First-principles data

HSE06 on r2SCAN geometries run on amorphous InGaZnO4 with a low mass density of 5.24 g cm⁻³, O atom (bonded to 1 In, 1 Ga and 2 Zn; 3.46 Å from the defect) at an O vacancy holding one H (charge -1; as H on metal; the missing O was bonded to 1 In, 1 Ga and 1 Zn; nearest metals Zn at 1.5 Å, Ga at 1.9 Å, In at 2.2 Å, Zn at 2.7 Å and In at 3.1 Å) (remark: such values missed their lab check; a learned potential made the glass; metals trap two of the electrons, and in HSE06 such forms are almost never as stable as charge +1) finished: oxygen-17 quadrupolar coupling C_Q = 3.00 MHz